Simulation summary

compound; space group; system; theory; result; experiment
SrLa2SnTe2; P-3m1; -; r2SCAN meta-GGA; "D_calc 5.63 g/cc; ΔE vs. competing phases 17 meV atom⁻¹; cohesive energy Ec 4.53 eV/atom; D(EF) 0.04 per eV per atom"; -
Al2TiS4; R3m; -; r2SCAN+rVV10; "D_calc 3.02 g/cc; ΔE vs. competing phases 62 meV atom⁻¹; cohesive energy Ec 4.85 eV/atom; D(EF) 0.18 per eV per atom"; -
trigonal Fe6 In1 O18 Rh5; P3, no. 143; -; r2SCAN+U; magnetic moment 0.00 Bohr magnetons per atom; -
monoclinic Ag6 Cu2 F32 K5 Tb1; P2, no. 3; -; HSE06 hybrid DFT; average volume per atom 16.7 Å^3/atom; -
monoclinic Os1 Sb1 Se1; P21/c, no. 14; -; r2SCAN+rVV10; "D_calc 10.84 g/cc; ΔE vs. competing phases -71 meV atom⁻¹; cohesive energy Ec 4.94 eV/atom"; density = 10.89 g/cm³ (arsenopyrite type, 298 K, X-ray density)
triclinic In2 O5 Sn1; P-1, no. 2; non-spin-polarized; r2SCAN+rVV10; average volume per atom 12.5 Å^3/atom; -
tetragonal Bi1 Pd2 Sc5; I4/mcm, no. 140; -; r2SCAN meta-GGA; "D_calc 6.23 g/cc; ΔE vs. competing phases 35 meV atom⁻¹; cohesive energy Ec 4.51 eV/atom; D(EF) 0.66 per eV per atom"; -
tetragonal Ga2 S4 Zn1(101) surface; P-42m, no. 111; -; r2SCAN meta-GGA; E_vac − E_VBM 6.46 eV; -
Cu3Sn; Cmcm; (150) surface; r2SCAN meta-GGA; surface formation energy 1.02 J/m^2; -
monoclinic Pd3 S1 V1; Cc, no. 9; -; r2SCAN meta-GGA; "D_calc 8.98 g/cc; ΔE vs. competing phases 240 meV atom⁻¹; cohesive energy Ec 4.28 eV/atom; D(EF) 0.45 per eV per atom"; -
tetragonal Co9 Si11 Th5; I-4, no. 82; -; r2SCAN meta-GGA; formation energy -0.70 eV/atom; -
CsSrI3; Cmcm; -; SCAN; formation energy -1.86 eV/atom; -
tetragonal Ag2 Cs1 F6; I422, no. 97; -; r2SCAN meta-GGA; "shear modulus μ 19 GPa; Young's modulus of elasticity 50 GPa"; -
CuNb2Br2F12; P-1; -; rev-vdW-DF2; "D_calc 3.80 g/cc; ΔE vs. competing phases 9 meV atom⁻¹"; -
tetragonal Cr2 Si1; I4/mcm, no. 140; -; r2SCAN meta-GGA; "D_calc 5.48 g/cc; ΔE vs. competing phases 95 meV atom⁻¹; cohesive energy Ec 3.98 eV/atom; D(EF) 0.61 per eV per atom"; -
InZrSbO6; P21; -; r2SCAN+rVV10; average volume per atom 12.0 Å^3/atom; -